Calculated properties

wurtzite BeO in P63mc / HISS / computed E_g: 10.85 eV [experiment: band gap 10.6 eV]